Calculated properties

Formula & System & Theory & Remark & Result \\
\hline
bcc W(110) roughened by 0.75 monolayer of its own atoms on random lattice sites & average of 2 samples, 114 Å² surface supercell & r2SCAN + Boltzmann transport & this method missed its lab check & degree of diffuse electron scattering, 1 - p (0 when purely specular) 0.622; excess resistivity × film thickness per surface, thick-film limit, mean over current directions 9.04 μΩ cm nm; resistivity size-effect coefficient per surface, Δρ × t, thick-film limit, transport along [001] 11.54 μΩ cm nm; resistivity size-effect coefficient per surface, Δρ × t, thick-film limit, transport along [1-10] 6.55 μΩ cm nm \\
Si-terminated fluorite NiSi2(111) with a flat, clean surface & terminated with the top layer 0.78 Å above the next ((Ni)) layer, (1×1) surface cell & r2SCAN + Boltzmann transport & this method missed its lab check on pure metals & degree of diffuse electron scattering, 1 - p (0 when purely specular) 0.495; resistivity increase due to surface scattering times film thickness, per surface, for thick films 15.02 μΩ cm nm; unrelaxed 1 − p, with p the Fuchs specularity parameter (0 for specular reflection) 0.498; thickness-normalized surface resistivity contribution, Δρ·t per surface, thick film, hypothetical perfectly diffuse surface 30.32 μΩ cm nm \\
Rh-terminated Pnma Rh2Si(001) with a flat, clean surface & cut with its top layer 0.66 Å above the next (Si) layer, primitive surface cell & PBEsol + Boltzmann transport & the same calculation in r2SCAN missed its lab check on pure metals & degree of diffuse electron scattering, 1 - p (0 when purely specular) 0.273; excess resistivity × film thickness per surface, thick-film limit, mean over current directions 7.63 μΩ cm nm; resistivity size-effect coefficient per surface, Δρ × t, thick-film limit, transport along [010] 8.09 μΩ cm nm; resistivity size-effect coefficient per surface, Δρ × t, thick-film limit, transport along [100] 7.13 μΩ cm nm; unrelaxed 1 − p, with p the Fuchs specularity parameter (0 for specular reflection) 0.262; thickness-normalized surface resistivity contribution, Δρ·t per surface, thick film, hypothetical perfectly diffuse surface 27.92 μΩ cm nm \\
MnP-type NiSi(010) with one surface Ni vacancy per cell & 114 Å² surface supercell & r2SCAN + Boltzmann transport & this method missed its lab check on pure metals & degree of diffuse electron scattering, 1 - p (0 when purely specular) 0.589; excess resistivity × film thickness per surface, thick-film limit, mean over current directions 12.78 μΩ cm nm; resistivity size-effect coefficient per surface, Δρ × t, thick-film limit, transport along [100] 9.09 μΩ cm nm; resistivity size-effect coefficient per surface, Δρ × t, thick-film limit, transport along [001] 16.45 μΩ cm nm; diffuse scattering cross-section per defect, σ_diff 22.3 Å²; Δ(ρt) relative to the clean surface, per defect per nm² 4.85 μΩ cm nm \\
fcc Cu(110) roughened by a two-layer-high mound of about one monolayer of its own atoms & 108 Å² surface cell & r2SCAN + Boltzmann transport & this method missed its lab check & degree of diffuse electron scattering, 1 - p (0 when purely specular) 0.510; excess resistivity × film thickness per surface, thick-film limit, mean over current directions 6.71 μΩ cm nm; resistivity size-effect coefficient per surface, Δρ × t, thick-film limit, transport along [1-10] 4.73 μΩ cm nm; resistivity size-effect coefficient per surface, Δρ × t, thick-film limit, transport along [001] 8.69 μΩ cm nm \\
CsCl-structured RuAl(110) with a thin TiN capping layer made by melt-quenching & layer with 44 atoms nm⁻², mean of 2 structures, cell cross-section 101 Å² & PBEsol + Boltzmann transport & the same calculation in r2SCAN missed its lab check on pure metals; a learned potential made the layer; so thin a layer can crystallize, which makes the result depend on the cell & degree of diffuse electron scattering, 1 - p (0 when purely specular) 0.607; excess resistivity × film thickness per surface, thick-film limit, mean over current directions 6.60 μΩ cm nm; resistivity size-effect coefficient per surface, Δρ × t, thick-film limit, transport along [001] 3.13 μΩ cm nm; resistivity size-effect coefficient per surface, Δρ × t, thick-film limit, transport along [1-10] 10.08 μΩ cm nm \\
hexagonal close-packed Ru(10-10) with one O adsorbate per cell & termination whose next layer down is at a depth of 0.78 Å, surface supercell area 92 Å² & r2SCAN + Boltzmann transport & this method missed its lab check & degree of diffuse electron scattering, 1 - p (0 when purely specular) 0.663; excess resistivity × film thickness per surface, thick-film limit, mean over current directions 4.49 μΩ cm nm; resistivity size-effect coefficient per surface, Δρ × t, thick-film limit, transport along [1-210] 5.55 μΩ cm nm; resistivity size-effect coefficient per surface, Δρ × t, thick-film limit, transport along [0001] 3.41 μΩ cm nm; diffuse scattering cross-section per defect, σ_diff 19.3 Å²; Δ(ρt) relative to the clean surface, per defect per nm² 1.31 μΩ cm nm \\
face-centred cubic rhodium with a clean, flat (110) surface & 123 Å² surface supercell & r2SCAN + Boltzmann transport & this method missed its lab check & degree of diffuse electron scattering, 1 - p (0 when purely specular) 0.507; excess resistivity × film thickness per surface, thick-film limit, mean over current directions 3.03 μΩ cm nm; resistivity size-effect coefficient per surface, Δρ × t, thick-film limit, transport along [1-10] 2.31 μΩ cm nm; resistivity size-effect coefficient per surface, Δρ × t, thick-film limit, transport along [001] 3.75 μΩ cm nm; unrelaxed 1 − p, with p the Fuchs specularity parameter (0 for specular reflection) 0.582; thickness-normalized surface resistivity contribution, Δρ·t per surface, thick film, hypothetical perfectly diffuse surface 5.97 μΩ cm nm \\
MnP-type IrSi(100), Si termination, smooth bare surface & terminated with the top layer 0.76 Å above the next ((Si)) layer, (1×1) surface cell & r2SCAN + Boltzmann transport & this method missed its lab check on pure metals & degree of diffuse electron scattering, 1 - p (0 when purely specular) 0.653; excess resistivity × film thickness per surface, thick-film limit, mean over current directions 14.06 μΩ cm nm; resistivity size-effect coefficient per surface, Δρ × t, thick-film limit, transport along [010] 1.49 μΩ cm nm; resistivity size-effect coefficient per surface, Δρ × t, thick-film limit, transport along [001] 26.68 μΩ cm nm; unrelaxed 1 − p, with p the Fuchs specularity parameter (0 for specular reflection) 0.755; thickness-normalized surface resistivity contribution, Δρ·t per surface, thick film, hypothetical perfectly diffuse surface 21.54 μΩ cm nm \\
Al-terminated CsCl-type RuAl(111) with a flat, clean surface & primitive surface cell & r2SCAN + Boltzmann transport & this method missed its lab check on pure metals & degree of diffuse electron scattering, 1 - p (0 when purely specular) 0.660; resistivity increase due to surface scattering times film thickness, per surface, for thick films 7.67 μΩ cm nm; unrelaxed 1 − p, with p the Fuchs specularity parameter (0 for specular reflection) 0.637; thickness-normalized surface resistivity contribution, Δρ·t per surface, thick film, hypothetical perfectly diffuse surface 11.62 μΩ cm nm \\
face-centred cubic copper (110) with a thin melt-quenched SiC cap layer & layer with 44 atoms nm⁻², mean of 2 structures, cell cross-section 108 Å² & r2SCAN + Boltzmann transport & this method missed its lab check; a learned potential made the layer & degree of diffuse electron scattering, 1 - p (0 when purely specular) 0.983; excess resistivity × film thickness per surface, thick-film limit, mean over current directions 12.92 μΩ cm nm; resistivity size-effect coefficient per surface, Δρ × t, thick-film limit, transport along [1-10] 13.42 μΩ cm nm; resistivity size-effect coefficient per surface, Δρ × t, thick-film limit, transport along [001] 12.43 μΩ cm nm \\
bcc W(100) under a thin melt-quenched Ta layer & layer of 30 atoms per nm², mean of 2 samples, 161 Å² surface cell & PBEsol + Boltzmann transport & the same calculation in r2SCAN missed its lab check; a learned potential made the layer; the bare face reconstructs in this cell; so thin a layer can crystallize, which makes the result depend on the cell; the samples are probably one ordered structure & degree of diffuse electron scattering, 1 - p (0 when purely specular) 0.612; resistivity increase due to surface scattering times film thickness, per surface, for thick films 10.59 μΩ cm nm \\
CsCl-type IrAl(110) with an ordered adlayer of one H atom per primitive surface cell & p(1×1) cell & PBEsol + Boltzmann transport & the same calculation in r2SCAN missed its lab check on pure metals; the layer's order was imposed; the layer has no moiré or disorder to scatter from & degree of diffuse electron scattering, 1 - p (0 when purely specular) 0.257; excess resistivity × film thickness per surface, thick-film limit, mean over current directions 10.50 μΩ cm nm; resistivity size-effect coefficient per surface, Δρ × t, thick-film limit, transport along [001] 2.01 μΩ cm nm; resistivity size-effect coefficient per surface, Δρ × t, thick-film limit, transport along [1-10] 19.29 μΩ cm nm \\
fcc Al(111) after random deposition of 8.1 F atoms per nm² and a subsequent anneal & average of 2 samples, 111 Å² surface supercell & PBEsol + Boltzmann transport & the same calculation in r2SCAN missed its lab check & degree of diffuse electron scattering, 1 - p (0 when purely specular) 0.832; resistivity increase due to surface scattering times film thickness, per surface, for thick films 7.43 μΩ cm nm \\
fluorite PtAl2(110) roughened by a half-monolayer strip of its own atoms between two straight steps & steps about 11.8 Å apart, 99 Å² surface cell & r2SCAN + Boltzmann transport & this method missed its lab check on pure metals & degree of diffuse electron scattering, 1 - p (0 when purely specular) 0.617; excess resistivity × film thickness per surface, thick-film limit, mean over current directions 8.97 μΩ cm nm; excess resistivity–thickness product per surface in the thick-film limit, with current along the [1-10] step edges 6.18 μΩ cm nm; surface-induced resistivity increment times thickness, Δρs·d, per surface (thick film, transport along [001], perpendicular to the steps) 11.73 μΩ cm nm \\
fcc Ir(211) with a flat, clean surface & primitive surface cell & PBEsol+SOC + Boltzmann transport & the same calculation in r2SCAN missed its lab check & degree of diffuse electron scattering, 1 - p (0 when purely specular) 0.651; excess resistivity × film thickness per surface, thick-film limit, mean over current directions 4.64 μΩ cm nm; resistivity size-effect coefficient per surface, Δρ × t, thick-film limit, transport along [01-1] 3.65 μΩ cm nm; resistivity size-effect coefficient per surface, Δρ × t, thick-film limit, transport along [1-1-1] 5.63 μΩ cm nm; unrelaxed 1 − p, with p the Fuchs specularity parameter (0 for specular reflection) 0.654; thickness-normalized surface resistivity contribution, Δρ·t per surface, thick film, hypothetical perfectly diffuse surface 7.12 μΩ cm nm \\
bcc Mo(211) roughened by a compact island of about half a monolayer of its own atoms & 146 Å² surface cell & r2SCAN + Boltzmann transport & this method missed its lab check & degree of diffuse electron scattering, 1 - p (0 when purely specular) 0.761; excess resistivity × film thickness per surface, thick-film limit, mean over current directions 8.73 μΩ cm nm; resistivity size-effect coefficient per surface, Δρ × t, thick-film limit, transport along [1-1-1] 7.59 μΩ cm nm; resistivity size-effect coefficient per surface, Δρ × t, thick-film limit, transport along [01-1] 9.87 μΩ cm nm \\
Al-terminated CsCl-type NiAl(100) with one adsorbed Ni atom per cell & 131 Å² surface cell & r2SCAN + Boltzmann transport & this method missed its lab check on pure metals & degree of diffuse electron scattering, 1 - p (0 when purely specular) 0.238; resistivity increase due to surface scattering times film thickness, per surface, for thick films 2.70 μΩ cm nm; diffuse scattering cross-section per defect, σ_diff 28.3 Å²; Δ(ρt) relative to the clean surface, per defect per nm² 3.21 μΩ cm nm \\
NbSi2(10-11) (C40 phase) with a clean, flat Si-terminated surface & termination whose top layer sits 0.50 Å above the next (Nb/Si) layer, primitive surface unit cell & r2SCAN + Boltzmann transport & this method missed its lab check on pure metals & degree of diffuse electron scattering, 1 - p (0 when purely specular) 0.581; excess resistivity × film thickness per surface, thick-film limit, mean over current directions 23.59 μΩ cm nm; resistivity size-effect coefficient per surface, Δρ × t, thick-film limit, transport along [1-210] 18.00 μΩ cm nm; resistivity size-effect coefficient per surface, Δρ × t, thick-film limit, transport along [10-1-2] 29.30 μΩ cm nm; unrelaxed 1 − p, with p the Fuchs specularity parameter (0 for specular reflection) 0.578; thickness-normalized surface resistivity contribution, Δρ·t per surface, thick film, hypothetical perfectly diffuse surface 40.60 μΩ cm nm \\
Al-terminated θ-CuAl2(110) with one adsorbed Cl atom per cell & cut with its top layer 1.35 Å above the next (Al) layer, termination variant 1, 163 Å² surface cell & r2SCAN + Boltzmann transport & this method missed its lab check on pure metals & degree of diffuse electron scattering, 1 - p (0 when purely specular) 0.482; excess resistivity × film thickness per surface, thick-film limit, mean over current directions 6.32 μΩ cm nm; resistivity size-effect coefficient per surface, Δρ × t, thick-film limit, transport along [001] 5.38 μΩ cm nm; resistivity size-effect coefficient per surface, Δρ × t, thick-film limit, transport along [1-10] 7.26 μΩ cm nm; diffuse scattering cross-section per defect, σ_diff 15.7 Å²; Δ(ρt) relative to the clean surface, per defect per nm² 2.05 μΩ cm nm \\
Si-terminated CoSi2(100) (CaF2 structure) after random O deposition to an areal density of 8.0 atoms/nm² and a post-deposition anneal & average of 2 samples, 113 Å² surface supercell & LAK + Boltzmann transport & the same calculation in r2SCAN missed its lab check on pure metals; the bare face reconstructs in this cell & degree of diffuse electron scattering, 1 - p (0 when purely specular) 0.753; resistivity increase due to surface scattering times film thickness, per surface, for thick films 12.26 μΩ cm nm \\
flat, uncovered (001) face of Al8Mo3 in the C2/m structure, ending in a layer of Al atoms & cut with its top layer 1.16 Å above the next (Mo) layer, primitive surface cell, cell with β = 101° & PBEsol + Boltzmann transport & the same calculation in r2SCAN missed its lab check on pure metals & degree of diffuse electron scattering, 1 - p (0 when purely specular) 0.135; excess resistivity × film thickness per surface, thick-film limit, mean over current directions 118.07 μΩ cm nm; resistivity size-effect coefficient per surface, Δρ × t, thick-film limit, transport along [010] 94.57 μΩ cm nm; resistivity size-effect coefficient per surface, Δρ × t, thick-film limit, transport along [100] 141.89 μΩ cm nm; unrelaxed 1 − p, with p the Fuchs specularity parameter (0 for specular reflection) 0.135; thickness-normalized surface resistivity contribution, Δρ·t per surface, thick film, hypothetical perfectly diffuse surface 874.04 μΩ cm nm \\
face-centred cubic rhodium (100) with a thin melt-quenched SiOCH cap layer & layer with 47 atoms nm⁻², mean of 2 structures, cell cross-section 116 Å² & r2SCAN + Boltzmann transport & this method missed its lab check; a learned potential made the layer & degree of diffuse electron scattering, 1 - p (0 when purely specular) 0.772; resistivity increase due to surface scattering times film thickness, per surface, for thick films 5.14 μΩ cm nm \\
Si-terminated CrB-type LuSi(110) with a flat, clean surface & cut with its top layer 0.60 Å above the next (Si) layer, primitive surface cell & LAK + Boltzmann transport & the same calculation in r2SCAN missed its lab check on pure metals & degree of diffuse electron scattering, 1 - p (0 when purely specular) 0.646; excess resistivity × film thickness per surface, thick-film limit, mean over current directions 18.10 μΩ cm nm; resistivity size-effect coefficient per surface, Δρ × t, thick-film limit, transport along [001] 1.43 μΩ cm nm; resistivity size-effect coefficient per surface, Δρ × t, thick-film limit, transport along [1-10] 34.71 μΩ cm nm; unrelaxed 1 − p, with p the Fuchs specularity parameter (0 for specular reflection) 0.645; thickness-normalized surface resistivity contribution, Δρ·t per surface, thick film, hypothetical perfectly diffuse surface 28.02 μΩ cm nm \\